First-principles data

r2SCAN+rVV10 gives a neutral interstitial nitrogen atom in tetragonal Ti2Pt (I4/mmm) (27-atom supercell, referenced to the pure elements) (remark: doubtful) a defect formation energy of -2.1 eV.
PET-MAD-S 1.6 (machine-learned potential) predicts that a neutral lanthanum monovacancy in tetragonal La2Ir3PtSn4 (P-4m2) (30-atom supercell, referenced to the pure elements) has a defect formation energy of 4.0 eV.
r2SCAN gives a neutral gallium monovacancy (site 2 of 2) in monoclinic In2Ga2STe5 (Cm) (30-atom supercell, referenced to the pure elements) a defect formation energy of 1.9 eV.
HSE06 gives a neutral cobalt monovacancy (site 3 of 3) in rhombohedral V2Co3NiSi6 (R3m) (36-atom supercell, referenced to the pure elements) (remark: doubtful: it includes the strain energy of another functional's geometry) a defect formation energy of 1.9 eV.
PET-OMAD-S (machine-learned potential) predicts that neutral interstitial tantalum in hexagonal MoTaS2Se2 (P-6m2) (24-atom supercell, referenced to the pure elements) (remark: doubtful: it includes the strain energy of another functional's geometry) has a defect formation energy of 0.6 eV.
OFR2 gives a neutral selenium monovacancy in monoclinic Pb7SnS4Se4 (P2/m) (32-atom supercell, referenced to the pure elements) (remark: doubtful) a defect formation energy of 2.3 eV.
HSE06 predicts that a neutral aluminum monovacancy (site 1 of 3) in trigonal In2GaAl3As6 (P3m1) (36-atom supercell, referenced to the pure elements) (remark: doubtful: it includes the strain energy of another functional's geometry) has a defect formation energy of 3.8 eV.
r2SCAN gives a neutral Al vacancy (site 1 of 2) in V12Al3Sn (Pmmm) (32-atom cell, from the pure elements) a defect formation energy of 3.7 eV.